| formula | symmetry | functional | result |
|---|---|---|---|
| nickel cyanamide (NiCN2) | #194 | r²SCAN | elastic constant C11 183 GPa; elastic constant C12 64.9 GPa; elastic constant C13 95.9 GPa; elastic constant C33 449 GPa; elastic constant C44 23.0 GPa |
| γ-magnesium silver antimonide | - | r²SCAN | elastic constant C11 72.1 GPa; elastic constant C12 45.7 GPa; elastic constant C44 24.4 GPa |
| C8H8Cl2CoN2S2 | #15 | r2SCAN+rVV10 | elastic constant C11 56.7 GPa; elastic constant C12 11.0 GPa; elastic constant C13 32.1 GPa; elastic constant C22 24.0 GPa; elastic constant C23 13.2 GPa; elastic constant C33 32.3 GPa |
| In2Mg3S6 | #146 | r2SCAN+rVV10 | elastic constant C11 60.5 GPa; elastic constant C12 30.2 GPa; elastic constant C13 25.2 GPa; elastic constant C33 70.2 GPa; elastic constant C44 16.8 GPa; elastic constant C14 -0.2 GPa |